Simulation summary

r2SCAN meta-GGA run on Ca1 Ga1 Pt2 Si1 (P4/nmm), (100)-oriented surface, slab thickness = 6.2 Å finished: vacuum work function = 3.97 eV
r2SCAN meta-GGA run on As2 In5 N2 P1 (Imm2) finished: lattice parameter along the a axis = 3.952 angstrom, lattice parameter b = 20.18 angstrom, c-axis length = 5.506 angstrom
r²SCAN+rVV10 run on Mg1 N2 Zr1 (I4_1/amd), (110)-oriented surface, slab thickness = 11.0 Å finished: EA = 2.81 eV
r²SCAN+rVV10 run on Al1 Cu5 Ni2 Pt2 (C2), manganese-on-copper substitution (next to 2 Al, 6 Cu, 2 Ni and 2 Pt), 1/15 substitution finished: N(E) within ~0.4 eV of EF = 0.487 states/eV per atom, spin polarization ratio near the Fermi energy = -12.76 %, M_tot per cell = 6.372 μB, maximum local spin moment = 3.870 μB
DFT-LDA run on Ca1 Ge1 Pd1 (P2_1/c), (010)-oriented surface, slab thickness = 8.6 Å finished: N(E) within ~0.2 eV of EF = 0.580 states/eV per atom
HSE06 hybrid DFT run on Cs1 O8 S2 V1 (P-3), neutral cesium self-interstitial, 36-atom host supercell finished: calculated gap between the highest occupied and lowest unoccupied levels = 0.134 eV, M_tot per cell = 7 μB, maximum local spin moment = 1.902 μB
DFT-LDA run on Ir5 Mo1 Ti4 (P4/mmm) finished: N(E) within ~0.2 eV of EF = 0.968 states/eV per atom
HSE06 hybrid DFT run on As2 Cu1 Nb6 (P-62m) finished: calculated Eg = 0.00 eV